When substitutional Na on the Ti site (NaTi) in Ru-Ti compound RuTi in Pm$\bar{3}$m is calculated with DFT (r2SCAN), the Na Bader charge is 0.72 e, the Na magnetic moment is 0 μ_B, the V$_{rel}$ is 1.5 Å^3, the shortest Na-Ru interatomic distance is 2.73 Å and the shortest Na-Ti interatomic distance is 3.03 Å. We ran RPBE + harmonic transition-state theory on rescaled rev-vdW-DF2 geometries and vibrations on indiffusion of atomic oxygen at the aluminum/iridium-terminated IrAl(110) surface (most weakly bound O adatom at a coverage of 5.9 atoms/nm² (3 per cell), the rest remaining adsorbed, from its most stable surface site to its most stable subsurface site within 2.15 Å of the surface) (remark: not checked against measurements; rough, as the saddle is mainly a motion of other atoms; the saddle leads to a state with another adatom moved) and found that its common logarithm of the first-order rate constant (s⁻¹) at 200 °C is -16.7, its common logarithm of the first-order rate constant (s⁻¹) at 300 °C is -11.5 and its common logarithm of the first-order rate constant (s⁻¹) at 400 °C is -7.9. We ran DFT (r2SCAN) on an O atom (bonded to 3 In; 2.54 Å from the defect) at an O vacancy holding two H (charge 0; as two H on metals; the missing O was bonded to 1 In, 1 Ga and 1 Zn; nearest metals Ga at 1.8 Å, Zn at 1.9 Å, In at 2.2 Å, Ga at 3.2 Å and Ga at 3.5 Å) in amorphous In-Ga-Zn-O (In:Ga:Zn = 3:2:1) (remark: such values missed their lab check; a learned potential made the glass) and found that its ¹⁷O QCC (C_Q) is 5.74 MHz and its quadrupolar asymmetry is 0.08. We ran r2SCAN + transition-state theory on F on O's site in amorphous In-Ga-Zn oxide (In:Ga:Zn = 1:4:1) (mean over sites) (remark: a learned potential made the glass; not checked against measurements; a lower hop is often missed; one hop doesn't show how mobile it is) and found that its lg of the lowest-barrier F migration-hop rate in s⁻¹, charge +1, at 100 °C is -8.6, its lg of the lowest-barrier F migration-hop rate in s⁻¹, charge +1, at 250 °C is -2.5 and its lg of the lowest-barrier F migration-hop rate in s⁻¹, charge +1, at 400 °C is 0.9. We ran r2SCAN+rVV10 on the etch step (*Ge)SiHF2 + HF(g) + H2O(g) → *GeH + H2O(g) + SiHF3(g) (HF breaking the last Si-Ge back bond, with H2O as the proton's relay) on Ge(111), with one H on each top Ge atom (1.25 nm² cell) (remark: its k-points omit Γ, so the gap may be too wide) and found that its highest occupied level of the slab relative to the vacuum level before reaction is -4.89 eV and its lowest unoccupied level of the slab relative to the vacuum level before reaction is -3.41 eV. When the reaction O-SiH(NMe2)2* + H2O → O-SiH(NMe2)(OH)* + HNMe2 (co-reactant's ligand exchange; following O-H* + SiH(NMe2)3 → O-SiH(NMe2)2* + HNMe2; the grafted Si is bonded to one O of the surface) on hydroxylated m-HfO$_{2}$($\bar{1}$11) with 2.3 terminal and 2.3 bridging OH per nm² (1.31 nm² supercell) is calculated with transition-state theory on r2SCAN+rVV10 (remark: this method missed its lab check on barriers; a higher saddle may lie on the way; the barrier may be largely the molecule's release from another site), the log10 of the pseudo-first-order rate constant (s⁻¹) for reaction of a free site with the gas at 1 Torr and 400 °C is 3.5, the log10(k/s⁻¹) from the adsorbed state at 100 °C is -1.3, the log10(k/s⁻¹) from the adsorbed state at 200 °C is 1.5, the log10(k/s⁻¹) from the adsorbed state at 300 °C is 3.3 and the log10(k/s⁻¹) from the adsorbed state at 400 °C is 4.6. We ran ωB97M-V/SMD//B3LYP-D4 on aqueous HF-assisted H$_{2}$O$_{2}$ oxidation of the Ge-H bond of Ge(GeH$_{3}$)$_{3}$-H, a cluster model for germanium (extra explicit H2O: 3, etchant: 1 M and preassociated, oxidation: single-step) (remark: this method missed its lab check; B3LYP-D4 and ωB97M-V disagree, so the saddle may be misplaced; probably too high, as this functional overestimates saddles with a long O-O bond; ωB97M-V's barriers for Ge and SiGe are far above those from measured etch rates) and found that its activation free energy at 25 °C (largest rise from the reactants or any earlier minimum) is 139.7 kJ mol⁻¹ and its log10 of the Eyring rate constant per bond (s⁻¹) at 25 °C and 1 M preassociated etchant is -11.7. When a 5-atom Sb cluster on monolayer 1T-PtSe2 (lowest flat-lying form) is calculated with r2SCAN+rVV10 (remark: the flat form isn't level), the minimum Sb–Sb distance within the cluster is 2.72 Å, the shortest bond length to surface Se is 2.99 Å, the Q$_{Bader}$ of the cluster is 0.25 e, the cluster-projected net spin moment, Hirshfeld scheme is 0.5 μ_B and the adhesion energy relative to the free cluster frozen in its supported geometry (positive = bound) is 1.18 eV.